DFT results

LaV2O6 (C2/m), -1.5% biaxial strain in the (010) plane by DFT-PBEsol → largest spin moment on one atom 0.350 μB, energy relative to the unstrained cell 1.715 meV/atom, mean in-plane stress, positive in tension -1.096 GPa